DFT results

- InGaZnO4 in P2/m, complex formed by a substitutional fluorine impurity at the oxygen site and a substitutional lithium impurity at the zinc site (F_O–Li_Zn), with its cations ordered, in its lowest form at each charge: DD-r2SCAN (remark: not checked against measurements) relaxation volume in charge state +2 with the Fermi level at the valence band maximum 6.2 Å^3, V_rel (q = +2, EF = CBM) 13.6 Å^3
- rock salt TiN, substitutional iron impurity at the titanium site (Fe_Ti): RPBE (remark: not checked against measurements) Ω_rel -0.2 Å^3, solute local moment 3.0 μB, total magnetization change on defect formation 3.3 μB, dE_f/dε for biaxial strain in the (001) plane, tension positive 5 meV/%, ∂E_form/∂ε for [100] uniaxial loading with free lateral relaxation, tensile strain positive 2 meV/%
- diamond cubic Si in Fd-3m, Rh on Si's site, in its lowest form at each charge: DD-r2SCAN relaxation volume ΔV_rel of the 0 charge state -3.7 Å^3, lowest (most negative or least positive) strain derivative of the formation energy among defect orientations, (001) biaxial tension, q = 0 -13 meV/%, biaxial strain coefficient of the defect formation energy ((001) plane, tensile positive), highest value over all orientations, charge state 0 50 meV/%, strain sensitivity of the defect formation energy under [110] uniaxial tensile stress, signed minimum over orientations (q = 0) -53 meV/%, strain derivative of the defect formation energy for uniaxial stress along [110] (tensile strain positive), charge state 0, maximum over defect orientations 41 meV/%
- 4H-SiC, complex formed by a substitutional oxygen impurity at the carbon site and an interstitial oxygen atom (O_C–O_i), in its lowest form at each charge: HSE (remark: not checked against measurements) relaxation volume in charge state +2 with the Fermi level at the valence band maximum 8.6 Å^3, V_rel (q = +2, EF = CBM) 9.3 Å^3, change in formation energy per unit tensile biaxial strain in the (001) plane for charge state +2 with the Fermi level at the valence band maximum -492 meV/%, minimum ∂E_form/∂ε over orientations, uniaxial tension along [100] with lateral relaxation, charge state +2, Fermi level at Ev -292 meV/%, max. dE_f/dε over orientations (uniaxial stress ∥ [100], tensile ε > 0, q = +2, EF = E_VBM) 1 meV/%
- Pd2Si in P-62m, interstitial Pd: r²SCAN (remark: the crystal distorts easily, so it may depend on the cell; a host atom left its site as it relaxed; may depend on the cell's size; another form has nearly the same energy) point-defect relaxation volume from a 180-site supercell calculation 19.1 Å^3, nearest defect atom–Si distance 2.41 angstrom, Bader charge on the Pd point-defect atom -0.40 e
- theta-TaN in P-6m2, Al on Ta's site: RPBE (remark: not checked against measurements) Ω_rel -1.7 Å^3, dE_f/dε for biaxial strain in the (001) plane, tension positive 70 meV/%, ∂E_form/∂ε for [100] uniaxial loading with free lateral relaxation, tensile strain positive 25 meV/%
- Al3Hf in I4/mmm, vacant aluminum site (Va_Al), site of multiplicity 4 and symmetry -4m2, D022 structure: r²SCAN point-defect relaxation volume from a 108-site supercell calculation -0.9 Å^3
- NiAl in Pm-3m, off-center O on the Ni site: r²SCAN point-defect relaxation volume from a 216-site supercell calculation 1.3 Å^3, nearest defect atom–Ni distance 1.97 angstrom, displacement of the O defect atom from its site center 1.19 angstrom, Bader charge on the O point-defect atom -1.77 e
- CuAl2 in I4/mcm, Al vacancy: r²SCAN point-defect relaxation volume from a 192-site supercell calculation -3.9 Å^3, shortest vacancy–Cu distance 2.59 angstrom
- body-centered cubic W, interstitial nitrogen atom (N_i), in the lowest form on its migration path: GGA-PBEsol (remark: this method missed its lab check) Ω_rel 7.4 Å^3
- alpha-quartz SiO2 in P3_221, interstitial copper atom (Cu_i), in its lowest form at each charge: DD-r2SCAN (remark: not checked against measurements) relaxation volume in charge state +1 with the Fermi level at the valence band maximum 8.9 Å^3, V_rel (q = +1, EF = CBM) 29.5 Å^3, change in formation energy per unit tensile biaxial strain in the (001) plane for charge state +1 with the Fermi level at the valence band maximum -47 meV/%, minimum ∂E_form/∂ε over orientations, uniaxial tension along [100] with lateral relaxation, charge state +1, Fermi level at Ev -30 meV/%, max. dE_f/dε over orientations (uniaxial stress ∥ [100], tensile ε > 0, q = +1, EF = E_VBM) 1 meV/%
- α-GaN, interstitial ruthenium atom (Ru_i), in its lowest form at each charge: HSE (remark: not checked against measurements) relaxation volume in charge state +2 with the Fermi level at the valence band maximum 13.2 Å^3, V_rel (q = +2, EF = CBM) 25.4 Å^3, change in formation energy per unit tensile biaxial strain in the (001) plane for charge state +2 with the Fermi level at the valence band maximum -377 meV/%, strain derivative of the defect formation energy under uniaxial tension along [100], charge state +2, Fermi level at the VBM -128 meV/%
- MnP-type NiSi, substitutional silver impurity at the nickel site (Ag_Ni): r²SCAN (remark: not checked against measurements) Ω_rel 9.3 Å^3, dE_f/dε for biaxial strain in the (001) plane, tension positive -136 meV/%, ∂E_form/∂ε for [100] uniaxial loading with free lateral relaxation, tensile strain positive -39 meV/%
- zinc blende InP in F-43m, substitutional arsenic impurity at the indium site (As_In), in its lowest form at each charge: DD-r2SCAN relaxation volume in charge state +1 with the Fermi level at the valence band maximum -2.8 Å^3, V_rel (q = +1, EF = CBM) 11.3 Å^3, change in formation energy per unit tensile biaxial strain in the (001) plane for charge state +1 with the Fermi level at the valence band maximum 11 meV/%, strain derivative of the defect formation energy under uniaxial tension along [110], charge state +1, Fermi level at the VBM 6 meV/%
- diamond-cubic Ge in Fd-3m, interstitial C, in its lowest form at each charge: HSE relaxation volume in charge state +1 with the Fermi level at the valence band maximum 14.4 Å^3, V_rel (q = +1, EF = CBM) 22.5 Å^3, (dE_f/dε_∥)_min over orientations, (001) biaxial strain, tension positive, q = +1, EF = E_VBM -152 meV/%, (dE_f/dε_∥)_max over orientations, (001) biaxial strain, tension positive, q = +1, EF = E_VBM 51 meV/%, minimum ∂E_form/∂ε over orientations, uniaxial tension along [110] with lateral relaxation, charge state +1, Fermi level at Ev -74 meV/%, max. dE_f/dε over orientations (uniaxial stress ∥ [110], tensile ε > 0, q = +1, EF = E_VBM) 75 meV/%
- Al3V in I4/mmm, Cl on Al's site, the 2b Al site, D022 structure: r²SCAN (remark: it's magnetic in only some functionals) point-defect relaxation volume from a 256-site supercell calculation 8.7 Å^3, nearest defect atom–V distance 2.44 angstrom, displacement of the Cl defect atom from its site center 0.42 angstrom
- Mo5Si3 in I4/mcm, substitutional chlorine impurity at the silicon site (Cl_Si), the 4a Si site: r²SCAN (remark: another form has nearly the same energy) point-defect relaxation volume from a 192-site supercell calculation 2.3 Å^3, nearest defect atom–Si distance 2.58 angstrom, Bader charge on the Cl point-defect atom -0.95 e
- diamond (C), oxygen at a substitutional site (O_C), in its lowest form at each charge: DD-r2SCAN relaxation volume in charge state +1 with the Fermi level at the valence band maximum 2.7 Å^3, V_rel (q = +1, EF = CBM) 3.5 Å^3, change in formation energy per unit tensile biaxial strain in the (001) plane for charge state +1 with the Fermi level at the valence band maximum -139 meV/%, minimum ∂E_form/∂ε over orientations, uniaxial tension along [110] with lateral relaxation, charge state +1, Fermi level at Ev -146 meV/%, max. dE_f/dε over orientations (uniaxial stress ∥ [110], tensile ε > 0, q = +1, EF = E_VBM) 8 meV/%
- Rh2Si in Pnma, off-center O on Si's site: r²SCAN point-defect relaxation volume from a 192-site supercell calculation 0.2 Å^3, nearest defect atom–Rh distance 2.07 angstrom, displacement of the O defect atom from its site center 0.96 angstrom, Bader charge on the O point-defect atom -0.91 e
- Ni3Si in Pm-3m, interstitial nickel (Ni_i): r²SCAN (remark: a host atom left its site as it relaxed; another form has nearly the same energy) point-defect relaxation volume from a 216-site supercell calculation 19.5 Å^3, nearest defect atom–Ni distance 2.03 angstrom, Bader charge on the Ni point-defect atom -0.73 e
- zircon-type HfSiO4, complex formed by a vacant hafnium site and an interstitial hydrogen atom (Va_Hf–H_i), in its lowest form at each charge: HSE (remark: not checked against measurements) relaxation volume in charge state -1 with the Fermi level at the valence band maximum 5.2 Å^3, V_rel (q = -1, EF = CBM) 1.2 Å^3, change in formation energy per unit tensile biaxial strain in the (001) plane for charge state -1 with the Fermi level at the valence band maximum -37 meV/%, minimum ∂E_form/∂ε over orientations, uniaxial tension along [100] with lateral relaxation, charge state -1, Fermi level at Ev -75 meV/%, max. dE_f/dε over orientations (uniaxial stress ∥ [100], tensile ε > 0, q = -1, EF = E_VBM) 39 meV/%
- rutile SnO2, substitutional copper impurity at the tin site (Cu_Sn), in its lowest form at each charge: DD-r2SCAN (remark: not checked against measurements) relaxation volume in charge state +1 with the Fermi level at the valence band maximum -2.4 Å^3, V_rel (q = +1, EF = CBM) 6.3 Å^3
- Al in Fm-3m, niobium at a substitutional site (Nb_Al): r²SCAN point-defect relaxation volume from a 216-site supercell calculation 2.8 Å^3, nearest defect atom–Al distance 2.81 angstrom
- RhAl in Pm-3m, substitutional cobalt impurity at the rhodium site (Co_Rh): r²SCAN (remark: it's magnetic in only some functionals) point-defect relaxation volume from a 216-site supercell calculation -2.6 Å^3, nearest defect atom–Al distance 2.53 angstrom, Bader charge on the Co point-defect atom -1.30 e, m_loc(Co defect), sign relative to the total moment of the cell 1.14 μB
- rock salt ZrN in Fm-3m, vacant nitrogen site (Va_N): GGA-PBEsol (remark: not checked against measurements) Ω_rel 0.3 Å^3, dE_f/dε for biaxial strain in the (001) plane, tension positive -7 meV/%, ∂E_form/∂ε for [100] uniaxial loading with free lateral relaxation, tensile strain positive -3 meV/%
- wurtzite ZnO in P63mc, Sn on Zn's site, in its lowest form at each charge: HSE (remark: not checked against measurements) relaxation volume in charge state +2 with the Fermi level at the valence band maximum 12.1 Å^3, V_rel (q = +2, EF = CBM) 17.3 Å^3, change in formation energy per unit tensile biaxial strain in the (001) plane for charge state +2 with the Fermi level at the valence band maximum -167 meV/%, strain derivative of the defect formation energy under uniaxial tension along [100], charge state +2, Fermi level at the VBM -47 meV/%
- β-Ga2O3 in C2/m, complex formed by a substitutional magnesium impurity at the gallium site and an interstitial hydrogen atom (Mg_Ga–H_i), in its lowest form at each charge: HSE (remark: not checked against measurements) relaxation volume ΔV_rel of the 0 charge state 4.4 Å^3, biaxial strain coefficient of the formation energy, (001) plane, tensile strain positive, charge state q = 0 -90 meV/%, formation energy change per unit tensile strain under [100] uniaxial stress, defect charge 0 -43 meV/%
- β-Si3N4 in P6_3/m, interstitial oxygen atom (O_i), in its lowest form at each charge: HSE (remark: not checked against measurements) relaxation volume ΔV_rel of the 0 charge state 2.6 Å^3, biaxial strain coefficient of the formation energy, (001) plane, tensile strain positive, charge state q = 0 -43 meV/%, strain sensitivity of the defect formation energy under [100] uniaxial tensile stress, signed minimum over orientations (q = 0) -77 meV/%, strain derivative of the defect formation energy for uniaxial stress along [100] (tensile strain positive), charge state 0, maximum over defect orientations 34 meV/%
- Al3Lu in Pm-3m, interstitial carbon atom (C_i): r²SCAN point-defect relaxation volume from a 216-site supercell calculation 9.3 Å^3, nearest defect atom–Al distance 2.04 angstrom, Bader charge on the C point-defect atom -3.25 e
- Ru in P63/mmc, Ru vacancy at the coherent twin boundary on (10-12): r²SCAN relaxation volume far from the fault -4.1 Å^3
- hexagonal La2O3 in P-3m1, complex formed by a substitutional nitrogen impurity at the oxygen site and a substitutional nitrogen impurity at the oxygen site (N_O–N_O), in its lowest form at each charge: DD-r2SCAN (remark: not checked against measurements) relaxation volume in charge state +3 with the Fermi level at the valence band maximum 14.6 Å^3, V_rel (q = +3, EF = CBM) 16.1 Å^3
- rutile GeO2 in P42/mnm, Ru on Ge's site, in its lowest form at each charge: HSE (remark: not checked against measurements) relaxation volume ΔV_rel of the 0 charge state 3.8 Å^3